Calculated properties

Crystal & Case & Method & Result \\
\hline
fcc Cu Σ5(310)[001] STGB (Bi on a host site at the boundary) & one Bi atom per 0.20 nm² of boundary, pulled along its normal at 0 K with the lateral lattice held, 40-site bicrystal 3.6 Å across at its narrowest with boundaries 12 Å apart, strain counted from the clean bicrystal's length, tension positive & DFT (r2SCAN) & σ$_{n}$ at ε = 15.75% 10.1 GPa; σ$_{n}$ at ε = 16.5% 10.3 GPa; σ$_{n}$ at ε = 18% 10.4 GPa \\
Σ5 (310)[001] symmetric tilt grain boundary in bcc Mo & pulled along its normal at 0 K with the lateral lattice held, 52-site bicrystal 5.2 Å across at its narrowest with boundaries 13 Å apart, 450 eV cutoff, strain counted from the clean bicrystal's length, tension positive & DFT (PBEsol) & σ$_{n}$ at ε = 0% -0.3 GPa; σ$_{n}$ at ε = 3% 11.1 GPa; σ$_{n}$ at ε = 6% 20.3 GPa; σ$_{n}$ at ε = 9% 27.3 GPa; σ$_{n}$ at ε = 10.5% 30.1 GPa; σ$_{n}$ at ε = 11.25% 31.3 GPa \\